Simulation summary

GaAl₄N₅ (I4̄, #82) was studied in PBEsol, where its bulk modulus equals 198 GPa.
Ti incorporated on the Cd sublattice (Ti_Cd) in chalcopyrite cadmium germanium phosphide (1-in-8 replacement) was studied in LDA, where its substitution energy equals -0.04 eV.
A (112̄0)-oriented surface of Ti₃CoS₆ (R3̄, #148) (5.7 Å thick film) was studied in r2SCAN, where its density of states within about 0.2 eV of the Fermi level equals 0.550 states/eV per atom.
A (1 0 0)-oriented surface of TiNi₂Cu (Pmmn, #59) (6.3 Å thick film) was studied in HSE06 (remark: doubtful: it includes the strain energy of another functional's geometry), where its surface energy equals 1.94 J/m².
A (101̄0)-oriented surface of Ru₅Rh (R32, #155) (8.1 Å thick film) was studied in HSE06 (remark: doubtful: it includes the strain energy of another functional's geometry), where its surface energy equals 3.64 J/m².
Within PET-OMAD-S (machine-learned potential), ZrTiCu2Si4 (P4mm) is found to have a volume of 14.2 Å³ per atom.
Within HSE06, the (100) surface of KTlS (P21/m) (22.2 Å film) is found to have a surface energy of 0.15 J/m².
Sr₃Pt (P6₃22, #182) was studied in HSE06, where its calculated band gap equals 0.00 eV.
Within r2SCAN, a neutral Te-site vacancy (V_Te) in a sheet of SnTeS₄ (simulation box of 36 atoms) is found to have a calculated widest gap near the Fermi level of 0.833 eV and a calculated gap between filled and empty levels of 0.053 eV.
A (1 0 1)-oriented surface of Ti₅Sb₃ (I4/mcm, #140) (12.0 Å thick film) was studied in PBEsol, where its density of states within about 0.2 eV of the Fermi level equals 1.060 states/eV per atom.
Within PBEsol, Ag substituting for V in rutile VO2 (P42/mnm) (1 in 8) is found to have a density of states within about 0.4 eV of the Fermi level of 0.482 states/eV per atom, a spin polarisation near the Fermi level of 51.89 %, a net spin moment of the cell of 3.998 μB and a largest spin moment on one atom of 0.623 μB.
CsRhSe₂ (R3̄m, #166) was studied in HSE06 (remark: doubtful), where its hole mass (harmonic mean over directions) equals 0.517 m_e.
Zn₄SnGe₃N₈ (P1, #1) was studied in PBEsol, where its calculated band gap equals 1.28 eV.
Within r²SCAN+D3(BJ), Sn substituting for Bi in BiSb5Te9 (P3m1) (1 in 4) is found to have a lattice constant a of 4.286 Å, a lattice constant c of 30.97 Å, a mean distance from the doped site to its 6 nearest neighbours of 3.102 Å and a change in volume per atom of -0.807 %.
Within TM, Ga3AlN3P (R3m) is found to have a formation energy of -0.47 eV per atom.
Within r2SCAN, a neutral Na vacancy (site 2 of 2) in Na3MoCl6 (P-31c) (40-atom cell) is found to have a mean outward shift of the defect site's first shell of neighbours of 0.004 Å and a largest shift of a host atom of 0.156 Å.
Within SevenNet-l3i5 (machine-learned potential), a (1 0 0)-oriented surface of Sr₂Pd₂Ag (P4/mbm, #127) (14.8 Å thick film) is found to have a surface energy of 0.48 J/m².
Ca₅ZnO₆ (C2/m, #12) was studied in HSE06, where its formation energy equals -2.70 eV per atom.
Within PET-OMat-S (machine-learned potential), Co₃Cu₄ (Imm2, #44) is found to have a shear modulus (Hill average) of 63.07 GPa, a Young's modulus (Hill average) of 167.8 GPa, a Poisson's ratio (Hill average) of 0.330, a longitudinal speed of sound in a polycrystal of 5.266 km/s, a transverse speed of sound in a polycrystal of 2.651 km/s and an elastic Debye temperature of 393.4 K.
A (1 1 0)-oriented surface of Mg₅Pd₄Ni (P4/mmm, #123) (8.5 Å thick film) was studied in LDA (remark: doubtful: it includes the strain energy of another functional's geometry), where its surface energy equals 1.55 J/m².
Within PBEsol, CaRh₂In (R3̄m, #166) is found to have a volume of 21.8 Å³ per atom.
Neutral Pt on the Mo site (Pt_Mo) in Mo₂RhPt (P4/mmm, #123) (32-atom supercell, referenced to the pure elements) was studied in PBEsol, where its formation energy equals 0.18 eV.
Within r2SCAN, Ga incorporated on the Ge sublattice (Ga_Ge) in magnesium orthogermanate (Imma, #74) (1-in-4 replacement) is found to have a net spin moment of the cell of 1 μB and a largest spin moment on one atom of 0.169 μB.
Within GW (G₀W₀@r²SCAN), a neutral O vacancy in Ba4PtO6 (R-3c) (44-atom cell) is found to have a calculated widest gap near the Fermi level of 2.718 eV and a calculated gap between filled and empty levels of 2.718 eV.
The (100) surface of RuNiCuAl2 (I4mm) (5.9 Å film) was studied in r2SCAN, where its surface energy equals 2.49 J/m².
As incorporated on the Te sublattice (As_Te) (site 3 of 5) in Ge₇S₂Te₅ (Cm, #8) (1-in-15 replacement) was studied in PBEsol (remark: doubtful: it relaxed to a cell whose proportions differ from the given one's by over 8%), where its substitution energy equals 0.61 eV.
Within r2SCAN, Ca₂ZnNBi (P2₁/m, #11) is found to have a formation energy of -0.83 eV per atom.
The (10-10) surface of Mg6Pt2Ag (P-3m1) (4.0 Å film) was studied in r²SCAN+SOC (remark: doubtful: it includes the strain energy of another functional's geometry), where its surface energy equals 0.95 J/m².
A (1 1 0)-oriented surface of MgGa₂ (I4/mmm, #139) (6.4 Å thick film) was studied in PET-OMat-S (machine-learned potential), where its surface energy equals 0.54 J/m².
A (0 1 0)-oriented surface of VPd₆Cu₅ (Cmmm, #65) (11.7 Å thick film) was studied in optPBE-vdW, where its work function equals 4.87 eV.
A (1 1 0)-oriented surface of WCr₄ (I4/m, #87) (4.6 Å thick film) was studied in r2SCAN, where its surface energy equals 3.76 J/m².
A (0 0 1)-oriented surface of ReAl₁₂ (Im3̄, #204) (3.7 Å thick film) was studied in LDA, where its work function equals 4.07 eV.